According to DFT-r2SCAN, the (100) surface plane of Ga₄Sr₃O₉ (space group Cmm2, #35) has a γ_surf of 1.3 J/m2.